Simulation summary

PbGa2O4 (Ama2)
functional: derived from DFT (r2SCAN)
energy gap E_g of the r²SCAN calculation used as input to G₀W₀: 4.00 eV

Ni2Mn3O8 (C2/m), start: r²SCAN
functional: DFT (r2SCAN)
energy gap E_g of the r²SCAN calculation used as input to G₀W₀: 1.46 eV

Cd4Se3S (Pmn21)
functional: derived from DFT (r2SCAN)
energy gap E_g of the r²SCAN calculation used as input to G₀W₀: 1.22 eV

YBO3 (Cmcm)
functional: derived from DFT (r2SCAN)
energy gap E_g of the r²SCAN calculation used as input to G₀W₀: 5.88 eV

SnP2Se6 (R3)
functional: derived from DFT (r2SCAN)
energy gap E_g of the r²SCAN calculation used as input to G₀W₀: 0.94 eV

bixbyite In2O3 (Ia-3)
functional: derived from DFT (r2SCAN)
energy gap E_g of the r²SCAN calculation used as input to G₀W₀: 1.66 eV

SrIn2O4 (Pnma)
functional: derived from DFT (r2SCAN)
energy gap E_g of the r²SCAN calculation used as input to G₀W₀: 2.59 eV

KCuZrSe3 (Cmcm)
functional: derived from DFT (r2SCAN)
energy gap E_g of the r²SCAN calculation used as input to G₀W₀: 0.53 eV

AgCdInSe3 (Cm)
functional: derived from DFT (r2SCAN)
energy gap E_g of the r²SCAN calculation used as input to G₀W₀: 0.22 eV

Y3CuSiS7 (P63)
functional: derived from DFT (r2SCAN)
energy gap E_g of the r²SCAN calculation used as input to G₀W₀: 2.07 eV

Ho3Ga5O12 (Ia-3d)
functional: derived from DFT (r2SCAN)
remark: 4f levels left out
energy gap E_g of the r²SCAN calculation used as input to G₀W₀: 4.24 eV

LuGa(BO3)2 (R-3)
functional: derived from DFT (r2SCAN)
energy gap E_g of the r²SCAN calculation used as input to G₀W₀: 5.64 eV

Y3CuSnSe7 (P63)
functional: derived from DFT (r2SCAN)
energy gap E_g of the r²SCAN calculation used as input to G₀W₀: 1.37 eV

CuN3 (I41/amd)
functional: derived from DFT (r2SCAN)
energy gap E_g of the r²SCAN calculation used as input to G₀W₀: 1.10 eV

Cs2Sr3I8 (C2/m)
functional: derived from DFT (r2SCAN)
energy gap E_g of the r²SCAN calculation used as input to G₀W₀: 4.63 eV